Computed values

At the DFT (r2SCAN) level, CoNi2Si (P21/m, monoclinic) shows a states at the Fermi level per eV per atom of its element (Ni 3d) of 0.77, a states at the Fermi level per eV per atom of its element (Co 3d) of 1.07 and a states at the Fermi level per eV per atom of its element (Si 3p) of 0.21.
According to DFT (r2SCAN), Rb2AgPbF6 (I4/m) has a volume of 18.6 Å³/atom.